* antiperovskite Sc₃TlC: PBEsol speed of sound (longitudinal, polycrystalline) 5.901 km s⁻¹, vt (polycrystal) 3.703 km s⁻¹, ΘD (elastic) 461.0 K
* ordered ZrTa₀.₅Nb₂.₅O₆ (P1): PBEsol speed of sound (longitudinal, polycrystalline) 6.096 km s⁻¹, vt (polycrystal) 3.210 km s⁻¹, ΘD (elastic) 445.4 K
* Ge2 Si2 Ti1 W1 (C2): PBEsol speed of sound (longitudinal, polycrystalline) 6.109 km s⁻¹, vt (polycrystal) 3.603 km s⁻¹, ΘD (elastic) 488.9 K
* Al3 Ga1 N3 P1 (Cm): PET-MAD-S 1.6 (machine-learned potential) speed of sound (longitudinal, polycrystalline) 8.697 km s⁻¹, vt (polycrystal) 4.924 km s⁻¹, ΘD (elastic) 698.0 K
* Co4 Ta1 W1 (Cmmm): r2SCAN (remark: doubtful: it relaxed to a cell whose proportions differ from the given one's by over 8%) speed of sound (longitudinal, polycrystalline) 4.999 km s⁻¹, vt (polycrystal) 2.450 km s⁻¹, ΘD (elastic) 349.2 K
* ScBiAs2O8 (Pnc2): PBEsol speed of sound (longitudinal, polycrystalline) 5.718 km s⁻¹, vt (polycrystal) 2.814 km s⁻¹, ΘD (elastic) 412.9 K
* Al3 As2 Ga2 In1 P4 (C2): PET-OMAD-S (machine-learned potential) speed of sound (longitudinal, polycrystalline) 5.666 km s⁻¹, vt (polycrystal) 3.127 km s⁻¹, ΘD (elastic) 370.8 K
* Rh7 Sn1 (Fm-3m): GFN1-xTB (tight binding) speed of sound (longitudinal, polycrystalline) 5.307 km s⁻¹, vt (polycrystal) 2.888 km s⁻¹, ΘD (elastic) 398.4 K
* MgHf2Ir (Fm-3m): PET-OMAD-S (machine-learned potential) speed of sound (longitudinal, polycrystalline) 3.759 km s⁻¹, vt (polycrystal) 1.519 km s⁻¹, ΘD (elastic) 194.9 K
* half-Heusler HfIrAs: PBEsol speed of sound (longitudinal, polycrystalline) 4.407 km s⁻¹, vt (polycrystal) 2.163 km s⁻¹, ΘD (elastic) 272.2 K
* LiTiPtIn (F-43m): PET-OMat-S (machine-learned potential) speed of sound (longitudinal, polycrystalline) 4.558 km s⁻¹, vt (polycrystal) 2.433 km s⁻¹, ΘD (elastic) 320.0 K
* ordered Cs₀.₅Rb₀.₅PbI₃ (Pmn2₁): PBEsol speed of sound (longitudinal, polycrystalline) 2.015 km s⁻¹, vt (polycrystal) 1.086 km s⁻¹, ΘD (elastic) 103.2 K
* ordered MoSi₀.₅Ge₁.₅ (Amm2): PBEsol speed of sound (longitudinal, polycrystalline) 6.894 km s⁻¹, vt (polycrystal) 4.327 km s⁻¹, ΘD (elastic) 582.5 K
* ordered Mg₀.₂₅Zn₀.₂₅Cd₀.₅Te (Amm2): PBEsol speed of sound (longitudinal, polycrystalline) 3.409 km s⁻¹, vt (polycrystal) 1.686 km s⁻¹, ΘD (elastic) 176.9 K
* Ge1 Ir1 V1 (F-43m): PET-OMat-S (machine-learned potential) speed of sound (longitudinal, polycrystalline) 5.028 km s⁻¹, vt (polycrystal) 2.289 km s⁻¹, ΘD (elastic) 300.9 K
* Ag4 Si1 (Cmmm): PBEsol speed of sound (longitudinal, polycrystalline) 4.153 km s⁻¹, vt (polycrystal) 1.935 km s⁻¹, ΘD (elastic) 251.0 K